Q: What does DD-PBE0 on HSE06 geometries give for substitutional Fe on the Al site (Fe_Al) in α-aluminium oxide (space group R-3c, no. 167) (charge -2, spin 3/2, about C3 symmetry, nucleus: Al with 6 O at 1.83 to 1.99 Å, 3.38 Å from the atom with the most spin, mean of 3 alike) (remark: the isotropic part lacks core polarization)?
A: The ²⁷Al isotropic hyperfine coupling constant is 0.27 MHz and the axial part b of the aluminum-27 hyperfine interaction (A∥ = A_iso + 2b) is 0.53 MHz.